Computed values

1. hafnon (HfSiO4), (F_O + La_Hf) complex, charge -1, spin 1/2, about Cs symmetry, nucleus: Hf with 7 O at 2.07 to 2.22 Å and 1 F at 2.37 Å, 3.31 Å from the atom with the most spin: HSE06 (remark: this charge is never the stable one; the isotropic part lacks core polarization) hafnium-177 hyperfine interaction tensor eigenvalue closest to zero 11.8 MHz, intermediate-magnitude principal value of the ¹⁷⁷Hf hyperfine tensor 12.4 MHz, largest-magnitude principal value of the ¹⁷⁷Hf hyperfine tensor 15.6 MHz
2. HfZrO4 (Pc), Co_Hf, polar orthorhombic phase, Hf and Zr in alternate (001) planes, charge -3, spin 1, about C1 symmetry, nucleus: Hf with 8 O at 2.03 to 2.88 Å, 4.7 Å from the atom with the most spin: HSE06 (remark: hardly checked against measurements for such a metal; the isotropic part lacks core polarization) hafnium-177 hyperfine interaction tensor eigenvalue closest to zero -0.63 MHz, intermediate-magnitude principal value of the ¹⁷⁷Hf hyperfine tensor -0.73 MHz, largest-magnitude principal value of the ¹⁷⁷Hf hyperfine tensor -0.77 MHz
3. o-HfO2 (Pca21), (La_Hf + Va_O) complex, charge 0, spin 1/2, on the O site with 3 Hf at a mean 2.10 Å, about C1 symmetry, nucleus: Hf with 7 O at 2.02 to 2.26 Å, 3.5 Å from the atom with the most spin: HSE06 (remark: hardly checked against measurements for such a metal; the electron may be partly the host's own; the orbital term is left out, and may be large; the isotropic part lacks core polarization) hafnium-177 hyperfine interaction tensor eigenvalue closest to zero 20.9 MHz, intermediate-magnitude principal value of the ¹⁷⁷Hf hyperfine tensor 21.7 MHz, largest-magnitude principal value of the ¹⁷⁷Hf hyperfine tensor 23.5 MHz
4. α-Al2O3 (R-3c), Hf on Al's site next to Zr on Al's site, charge -1, spin 1/2, about C1 symmetry, nucleus: Hf with 6 O at 2.06 to 2.21 Å, part of the defect, 2.56 Å from the atom with the most spin: HSE06 (remark: hardly checked against measurements for such a metal; the orbital term is left out, and may be large; the isotropic part lacks core polarization) hafnium-177 hyperfine interaction tensor eigenvalue closest to zero -5.37 MHz, intermediate-magnitude principal value of the ¹⁷⁷Hf hyperfine tensor 12.0 MHz, largest-magnitude principal value of the ¹⁷⁷Hf hyperfine tensor 22.1 MHz